{"compound": "γ-MoC", "space_group": "P-6m2", "system": "Ni substituting for Mo, 1 in 18", "method": "r2SCAN", "substitutional energy [eV]": 3.25}
{"compound": "NiAg11Sn4", "space_group": "Pmm2, no. 25", "system": "In incorporated on the Ag sublattice (site 1 of 7), 1/22 substitution", "method": "r2SCAN", "substitutional energy [eV]": 0.27}
{"compound": "dithallium tritelluride (Tl2Te3)", "space_group": "C2/m, no. 12", "system": "Se incorporated on the Te sublattice (4-fold site), 1/18 substitution", "method": "r2SCAN", "remark": "doubtful", "substitutional energy [eV]": 0.23}
{"compound": "V2NAs", "space_group": "P6_3/mmc, no. 194", "system": "Nb incorporated on the vanadium sublattice, 1/16 substitution", "method": "PET-OMAD-S (machine-learned potential)", "substitutional energy [eV]": 0.29}
{"compound": "ordered Cd0.5Zn0.5Se0.75Te0.25", "space_group": "Cm, no. 8", "system": "As incorporated on the Se sublattice (site 1 of 6), 1/12 substitution", "method": "LDA", "remark": "doubtful: it includes the strain energy of another functional's geometry", "substitutional energy [eV]": 1.75}
{"compound": "enargite-type copper thiophosphate", "system": "Te incorporated on the Cu sublattice (site 1 of 2), 1/12 substitution", "method": "HSE06", "remark": "doubtful: it includes the strain energy of another functional's geometry", "substitutional energy [eV]": 3.17}
{"compound": "orthorhombic CuGeO3", "space_group": "Pmma", "system": "Pb substituting for Ge, 1 in 8", "method": "r²SCAN+rVV10", "remark": "not the ground state; doubtful: it includes the strain energy of another functional's geometry", "substitutional energy [eV]": 3.49}
{"compound": "Hf5SnSb2", "space_group": "C2/c", "system": "Ge substituting for Sn, 1 in 4", "method": "LDA", "remark": "doubtful: it includes the strain energy of another functional's geometry", "substitutional energy [eV]": -0.95}
{"compound": "BaCoSe2O8", "space_group": "R-3", "system": "S substituting for O (4-fold site), 1 in 24", "method": "HSE06", "substitutional energy [eV]": 2.40}
{"compound": "Pt2In3", "space_group": "P-3m1", "system": "Sb substituting for In (6-fold site), 1 in 18", "method": "r2SCAN", "substitutional energy [eV]": 1.12}
{"compound": "Ti4AuZn", "space_group": "P4/mmm, no. 123", "system": "W incorporated on the Ti sublattice (next to 8 Ti and 4 Zn), 1/16 substitution", "method": "PBEsol", "substitutional energy [eV]": 1.05}
{"compound": "YPd2Al", "space_group": "P6_3/mmc, no. 194", "system": "Cd incorporated on the Al sublattice, 1/8 substitution", "method": "HSE06", "substitutional energy [eV]": 0.95}
{"compound": "ordered In0.4Al0.6P0.4As0.6", "space_group": "Cm, no. 8", "system": "Be incorporated on the Al sublattice (next to 1 As and 3 P), 1/15 substitution", "method": "HSE06", "remark": "doubtful: it includes the strain energy of another functional's geometry", "substitutional energy [eV]": 1.80}
{"compound": "YNi2Zn3", "space_group": "P6/mmm, no. 191", "system": "Hf incorporated on the Y sublattice, 1/6 substitution", "method": "SevenNet-l3i5 (machine-learned potential)", "substitutional energy [eV]": 0.77}
{"compound": "karrooite (MgTi2O5)", "space_group": "Cmcm", "system": "Sb substituting for Ti, 1 in 12", "method": "optPBE-vdW", "remark": "doubtful: it includes the strain energy of another functional's geometry", "substitutional energy [eV]": 6.62}
{"compound": "SnInO4", "space_group": "I-4m2, no. 119", "system": "Pb incorporated on the Sn sublattice, 1/5 substitution", "method": "r2SCAN", "substitutional energy [eV]": 2.77}